Calculated properties

| Formula | Symmetry | Case | Functional | Remark | Mean electron mass [electron masses] |
|---|---|---|---|---|---|
| tetragonal calcium titanate | - | under uniaxial strain of -1% in the [110] direction | DFT-PBE | doubtful | 0.79 |
| 2H-tungsten ditelluride | - | biaxial ε∥ = +1.5%, (0001) plane | GLLB-SC | - | 0.43 |
| NiI2 | - | sheet | WC | doubtful | 0.95 |
| Sc2GeSiO7 | Cm | - | DFT-PBEsol | - | 2.46 |
| triclinic Rb4SnO4 | P-1, triclinic | under uniaxial strain of +3% in the [100] direction | WC | - | 0.41 |
| trigonal ordered Ga0.5Al0.5As | P3m1, trigonal | pressure: 0.5 GPa | PBE+D4 | - | 0.06 |
| Y2O3 | P21/m | - | DFT-PBEsol | - | 0.99 |
| Sb2STe2 | - | sheet, +1.2% biaxial strain in its plane | DFT-r2SCAN | - | 0.17 |
| RbHSO4 | P21/c | - | DFT-PBEsol | - | 0.52 |
| HgAlGaS4 | P2 | +1.5% shear strain between [010] and [100] | DFT-PBEsol | - | 0.21 |
| monoclinic Si2GeN4 | P21/m, monoclinic | +1.2% shear deformation between [100] and [010] | WC | doubtful | 0.50 |
| trigonal GaAl2P3 | P3m1, trigonal | - | RPBE | - | 0.34 |
| orthorhombic ordered Hf0.25Ti0.75O2 | Cmmm, orthorhombic | biaxial ε∥ = -3%, (100) plane | optB88-vdW | - | 0.78 |
| monoclinic PbCdBr4 | P2/m, monoclinic | - | rev-vdW-DF2 | - | 0.68 |
| CdSn3O4 | - | sheet, +2% uniaxial strain in its plane, at right angles to a shortest lattice vector | PW91 | doubtful | 2.25 |
| trigonal ScYN2 | P3m1, trigonal | - | mBJ | - | 0.82 |
| tetragonal hafnium diselenide (HfSe2) | I-42d, tetragonal | - | RPBE | doubtful | 1.17 |
| trigonal ordered WS0.25Se1.75 | P3m1, trigonal | biaxial ε∥ = +2.4%, (0001) plane | DFT-r2SCAN | - | 0.45 |
| trigonal GeSi5 | P3m1, trigonal | under uniaxial strain of +2% in the [0001] direction | DFT (LDA) | - | 0.27 |
| Ga4P3As | Amm2 | at 6 GPa | PBE+D3 | - | 0.34 |
| monoclinic K3TaNb2O9 | Cm, monoclinic | biaxial ε∥ = +2%, (100) plane | DFT-r2SCAN | - | 0.46 |
| orthorhombic CsCu2Br3 | Cmcm, orthorhombic | [010] axis strained by +1%, remaining dimensions unchanged | GLLB-SC | - | 0.41 |
| monoclinic ordered Zr0.5Ti0.5Cl4 | P2, monoclinic | biaxial ε∥ = +0.5%, (001) plane | DFT-r2SCAN | doubtful | 5.59 |
| InGaAl4N6 | Cm | -2.25% uniaxial strain along [010], other dimensions held | DFT-PBEsol | - | 0.26 |
| orthorhombic Al2ZrO5 | Cmcm, orthorhombic | +2.25% shear deformation between [100] and [001] | DFT-PBEsol | doubtful | 1.52 |
| orthorhombic ordered Mo0.75W0.25S2 | Imm2, orthorhombic | - | GFN1-xTB (tight binding) | doubtful: it relaxed to a cell whose proportions differ from the given one's by over 8% | 0.83 |
| monoclinic GeSSe | Pc, monoclinic | - | DFT (LDA) | - | 0.67 |
| orthorhombic ordered HfSn0.5Ge0.5O4 | Immm, orthorhombic | biaxial ε∥ = -2.4%, (001) plane | r2SCAN+rVV10 | - | 0.41 |
| trigonal ordered CuAl0.5Ga0.5Se2 | P-3m1, trigonal | - | PBE+U | - | 0.11 |
| tetragonal AgCuO | P4322, tetragonal | - | DFT-PBEsol | doubtful: the gap is so narrow that the bands may be inverted | 0.95 |
| trigonal CaMg2PBi | P3m1, trigonal | +3.6% (11-20) biaxial strain, out-of-plane dimension fixed | DFT-PBE | - | 0.10 |
| monoclinic ordered Hf0.25Zr0.5Ti0.25O2 | Pm, monoclinic | [001] axis strained by +1%, remaining dimensions unchanged | DFT (LDA) | - | 1.05 |